Simulation summary

formula; space group; system; functional; remark; heat of formation [eV atom⁻¹]
B4AlSbP2As2; Imm2, no. 44; -; DFT-LDA; -; -0.03
Zn3HgGe2Te8; C2, no. 5; -; optB88-vdW; doubtful: it includes the strain energy of another functional's geometry; -0.19
Mg2Zn2S3Se; Amm2, no. 38; -; WC; -; -1.07
Zn3CdSTe3; R3m, no. 160; -; SCAN; doubtful: it includes the strain energy of another functional's geometry; -0.53
NbIr3; P6_3/mmc, no. 194; -; DFT (PBEsol); -; -0.64
MnNiCu2; I-4m2, no. 119; -; r2SCAN+rVV10; doubtful: it includes the strain energy of another functional's geometry; -0.10
VSn; P6/mmm, no. 191; -; DFT-LDA; doubtful: it includes the strain energy of another functional's geometry; -0.07
La2InGe; Amm2, no. 38; -; PET-OMat-S (machine-learned potential); -; -0.67
Hf2MoTi2S5Se5; Cm, no. 8; -; HSE06 hybrid DFT; doubtful: it includes the strain energy of another functional's geometry; -1.28
Pd6CdGa; P-6m2; -; DFT (PBEsol); -; -0.34
Mg3Zn2SSe4; C2; -; PBEsol+D3(BJ); doubtful: it includes the strain energy of another functional's geometry; -0.99
PdSiSe3; C2/m, no. 12; -; r2SCAN+rVV10; -; -0.46
ordered CdI1.25Br0.75; Pm, no. 6; -; r2SCAN meta-GGA; doubtful: it includes the strain energy of another functional's geometry; -0.98
Co4InSn4Pb3; Amm2, no. 38; -; r2SCAN meta-GGA; -; 0.22
Hf2Ti4PdSb; Pm, no. 6; -; LAK; doubtful: it includes the strain energy of another functional's geometry; -0.23
In6Ga2Bi; C2/m, no. 12; -; DFT (PBEsol); -; 0.03
AgCuNiSn; Ama2; -; r2SCAN meta-GGA; -; 0.06
MgZn3Se3Te; R3m; -; optB86b-vdW; doubtful: it includes the strain energy of another functional's geometry; -0.73
AgSnCrSe3; Cmcm, no. 63; -; DFT (PBEsol); -; -0.30
Sb4TeSe3Br4; P3m1, no. 156; -; r2SCAN+D3(BJ); -; -0.53
Ba2CuAuAs2; C2/m; -; GAM; doubtful: it includes the strain energy of another functional's geometry; -0.50
Re2SSe2Te; P-1, no. 2; two-dimensional crystal, 1-layer slab; LAK; doubtful: it includes the strain energy of another functional's geometry; -0.34
Ti3N; R-3c; -; DFT (PBEsol); -; -1.07
BaMg2O3; Immm, no. 71; -; MACE-MPA-0 (machine-learned potential); -; -2.72
Na3NbSe4; I-43m, no. 217; -; r2SCAN meta-GGA; -; -1.15
RhNi3Si2; Pmc2_1, no. 26; -; optPBE-vdW; doubtful: it includes the strain energy of another functional's geometry; -0.55
Sn4PtS5Se5; Cm, no. 8; -; PET-OMAD-S+D3(BJ) (machine-learned potential); -; -0.47
MgScZr; I4mm, no. 107; -; r2SCAN meta-GGA; -; -0.05
InAlS2; P-1; -; PET-OMat-S (machine-learned potential); -; -0.83
CsMgH3; R-3m, no. 166; -; revTPSS; doubtful: it includes the strain energy of another functional's geometry; -0.35
In4Al4N2As3P3; Cm; -; PET-MAD-S 1.6 (machine-learned potential); -; -0.41
MgHfZn; P4/nmm, no. 129; -; MACE-MPA-0 (machine-learned potential); doubtful: it relaxed to a cell whose proportions differ from the given one's by over 8%; -0.13